| Compound | Case | Method | Remark | Result |
|---|---|---|---|---|
| reaction Ru(dmbd)(CO)3* → Ru(CH3C(CH)C(CH2)CH3)(CO)3* + H* on Ru(0001) precovered with 10.1 H per nm² | 1.59 nm² cell, dmbd: 2,3-dimethylbutadiene | harmonic transition-state theory on r²SCAN+rVV10//rev-vdW-DF2 | the same calculation in rev-vdW-DF2 missed its lab check on clean surfaces' barriers; a ligand is bound by another atom than usual; the search may have missed a lower arrangement of the layer; may be too fast, as any rise to the separated fragments isn't counted | log₁₀ of the forward rate constant kf (s⁻¹) at 200 °C 7.7; log₁₀ of the forward rate constant kf (s⁻¹) at 300 °C 8.7; log₁₀ of the forward rate constant kf (s⁻¹) at 400 °C 9.4 |
| dissociation of adsorbed cyclo[CCH2CH2CHCHCH2CH2CH] into cyclo[CCH2CH2CHCHCH2CHCH]* and H* on Rh(100) | - | harmonic transition-state theory on r²SCAN+rVV10//rev-vdW-DF2 | the same calculation in rev-vdW-DF2 missed its lab check on barriers | log₁₀ of the forward rate constant kf (s⁻¹) at 200 °C 13.0; log₁₀ of the forward rate constant kf (s⁻¹) at 300 °C 13.1; log₁₀ of the forward rate constant kf (s⁻¹) at 400 °C 13.1; log₁₀(k_−1/s⁻¹), reverse step, per site with θ = 1 for each reacting adsorbate, T = 300 °C 6.1 |
| decomposition of HCOOH* to COOH* + H* on the (321) surface of molybdenum precovered with ethylbenzene at 1.2 molecules per square nanometer | 1.67 nm² cell, PhEt: ethylbenzene | harmonic transition-state theory on RPBE//rev-vdW-DF2 | - | log₁₀ of the forward rate constant kf (s⁻¹) at 200 °C 9.0; log₁₀ of the forward rate constant kf (s⁻¹) at 300 °C 9.7; log₁₀ of the forward rate constant kf (s⁻¹) at 400 °C 10.1; log₁₀(k_−1/s⁻¹), reverse step, per site with θ = 1 for each reacting adsorbate, T = 300 °C 3.1 |
| SiH4* dissociating to SiH3* + H* on Ni/Si-terminated NiSi(111) at 0.6 iPr-dad/nm² | 1.54 nm² cell, iPr-dad: 1,4-diisopropyl-1,4-diazabutadiene | harmonic transition-state theory on r²SCAN+rVV10//rev-vdW-DF2 | the same calculation in rev-vdW-DF2 missed its lab check on clean surfaces' barriers | log₁₀ of the forward rate constant kf (s⁻¹) at 200 °C 11.2; log₁₀ of the forward rate constant kf (s⁻¹) at 300 °C 11.0; log₁₀ of the forward rate constant kf (s⁻¹) at 400 °C 10.9; log₁₀(k_−1/s⁻¹), reverse step, per site with θ = 1 for each reacting adsorbate, T = 300 °C -0.5; log₁₀ of the reaction probability per gas-surface collision at 300 °C, without blocking by the layer -0.4 |